Simulation summary

* pseudomorphic Nb on a WS₂ monolayer: r2SCAN+rVV10 (remark: this method missed its lab check on wetting) energy per atom to add monolayer 1 from the unstrained bulk metal (negative if it wets) 1.91 eV, energy per atom to add monolayer 2 from the unstrained bulk metal -0.06 eV, energy per atom to add monolayer 3 from the unstrained bulk metal 0.04 eV, change in surface energy from the first monolayer, against the bulk metal 3.52 J/m², binding energy per atom of the first monolayer against free atoms (positive if bound) 4.85 eV
* coherent epitaxial Pd film on Nb(100): PBEsol (remark: the same calculation in r2SCAN+rVV10 missed its lab check on wetting) energy per atom to add monolayer 1 from the unstrained bulk metal (negative if it wets) -1.18 eV, energy per atom to add monolayer 2 from the unstrained bulk metal -0.18 eV, energy per atom to add monolayer 3 from the unstrained bulk metal 0.20 eV, change in surface energy from the first monolayer, against the bulk metal -1.77 J/m², binding energy per atom of the first monolayer against free atoms (positive if bound) 5.62 eV, energy per atom to bury the first monolayer under the substrate's top layer 1.32 eV
* pseudomorphic W on clean TiC(100): PBEsol (remark: the same calculation in r2SCAN+rVV10 missed its lab check on wetting) energy per atom to add monolayer 1 from the unstrained bulk metal (negative if it wets) 1.65 eV, energy per atom to add monolayer 2 from the unstrained bulk metal -0.08 eV, energy per atom to add monolayer 3 from the unstrained bulk metal 0.36 eV, change in surface energy from the first monolayer, against the bulk metal 2.83 J/m², binding energy per atom of the first monolayer against free atoms (positive if bound) 7.49 eV
* coherent epitaxial W film on Ir(100): r2SCAN+rVV10 (remark: this method missed its lab check on wetting) energy per atom to add monolayer 1 from the unstrained bulk metal (negative if it wets) 0.27 eV, energy per atom to add monolayer 2 from the unstrained bulk metal 0.08 eV, energy per atom to add monolayer 3 from the unstrained bulk metal 0.51 eV, change in surface energy from the first monolayer, against the bulk metal 0.59 J/m², binding energy per atom of the first monolayer against free atoms (positive if bound) 8.08 eV, energy per atom to bury the first monolayer under the substrate's top layer -1.10 eV